Simulation summary

At the PBEsol on HSE06 geometries level, a vanadium-on-Hf substitution in baddeleyite-type hafnium oxide (charge -1, spin 1, about C1 symmetry, nucleus: O with 1 V at 2.02 Å and 2 Hf at 2.02 to 2.10 Å, 2.02 Å from the atom with the most spin) shows an isotropic ¹⁷O hyperfine coupling a of 2.13 MHz, an axial ¹⁷O hyperfine coupling b (A∥ = a + 2b) of -1.29 MHz, a quadrupole coupling eQVzz/h of ¹⁷O of -1.36 MHz and a net spin on the atom (in its Voronoi cell) of 0.016 electrons.
At the DD-PBE0 on HSE06 geometries level, the Cl-F pair (ClO–FO) in alpha-alumina in #167 (charge +1, spin 1/2, about C1 symmetry, nucleus: O with 4 Al at 1.85 to 1.98 Å, 1.85 Å from the atom with the most spin) (remark: this charge is never the stable one) shows an isotropic ¹⁷O hyperfine coupling a of -53.9 MHz, an axial ¹⁷O hyperfine coupling b (A∥ = a + 2b) of -3.69 MHz, a quadrupole coupling eQVzz/h of ¹⁷O of 2.69 MHz and a net spin on the atom (in its Voronoi cell) of 0.031 electrons.
At the DD-PBE0 on HSE06 geometries level, the Cl-La pair (ClO–LaZr) in baddeleyite (zirconia) (charge -1, spin 1/2, on the O site with 3 Zr at a mean 2.09 Å, about C1 symmetry, nucleus: O with 4 Zr at 2.13 to 2.30 Å, 3.76 Å from the atom with the most spin) shows an isotropic ¹⁷O hyperfine coupling a of -0.63 MHz, an axial ¹⁷O hyperfine coupling b (A∥ = a + 2b) of -2.22 MHz, a quadrupole coupling eQVzz/h of ¹⁷O of -0.47 MHz and a net spin on the atom (in its Voronoi cell) of 0.022 electrons.